transition-state theory on r²SCAN+rVV10 gives the reaction Si-O + NH3 → Si-NH2 + H-O of one molecule with one Si-O bond in glassy Hf₂Si₂O₅N₂ (selected typical bond: 1.6 Å, target Si coordination: 2 O and 2 N, leaving O coordination: 1 Si and 2 Hf, angles to the bond at that O: 94°, 154°) (remark: not checked against measurements; a learned potential made the glass; other bonds change too; the search is unsure in glasses with a metal; the highest of 3 saddles; rough, as the saddle's unstable mode wasn't resolved; a higher saddle may lie on the way; no tunnelling or back reaction) a reaction rate per bond at 400 °C in equilibrium with a gas reservoir at 1 bar (log10 of the value in s⁻¹) of -14.4 and a reaction rate per bond at 900 °C in equilibrium with a gas reservoir at 1 bar (log10 of the value in s⁻¹) of -6.5.
transition-state theory on r²SCAN+rVV10 predicts that the reaction Ge-O + NH3 → Ge-NH2 + H-O of one molecule with one Ge-O bond in glassy GeO₂ (one chosen typical bond, 1.76 Å, Ge under attack bonded to O at 1.74, 1.75, 1.76, 1.77 Å, leaving O with 2 Ge inclined 126° to the bond) (remark: not checked against measurements; a learned potential made the glass; other bonds change too; may be several orders of magnitude too high; the highest of 2 saddles; rough, as the saddle's unstable mode wasn't resolved; the attacked bond doesn't fully break; a higher saddle may lie on the way; no tunnelling or back reaction) has a reaction rate per bond at 25 °C in equilibrium with a gas reservoir at 1 bar (log10 of the value in s⁻¹) of -17.1.
transition-state theory on r²SCAN+rVV10 gives the reaction Si-O + HCl → Si-Cl + H-O of one molecule with one Si-O bond in glassy HfSiO₄ (one representative site, d(Si–O) = 1.62 Å, ∠Si–O–Si = 138°, attacked Si bound to 4 O, leaving O to 2 Si) (remark: not checked against measurements; a learned potential made the glass; other bonds change too; may be several orders of magnitude too high; the search is unsure in glasses with a metal; rough, as the saddle's unstable mode wasn't resolved; the attacked bond doesn't fully break; no tunnelling or back reaction) a reaction rate per bond at 25 °C in equilibrium with a gas reservoir at 1 bar (log10 of the value in s⁻¹) of -25.7.